DFT results

Calculations on LaIn3Bi2 (C2/c) with r2SCAN+SOC yield a density of states within about 0.4 eV of the Fermi level of 0.526 states/eV per atom.